Calculated properties

Task: estimate the HSE06 on r2SCAN geometries result for an O atom (bonded to 2 Ga and 1 Zn; 3.44 Å from the defect) at interstitial H (charge -1; as a hydroxyl; nearest metals Ga at 2.6 Å, In at 2.9 Å, In at 3.0 Å, Ga at 3.8 Å and Zn at 3.8 Å) in amorphous InGaZnO4 of low density (4.75 g/cm³) (remark: such values missed their lab check; a learned potential made the glass; metals trap two of the electrons, and in HSE06 such forms are almost never as stable as charge +1).
Answer: quadrupole coupling C_Q of ¹⁷O 5.60 MHz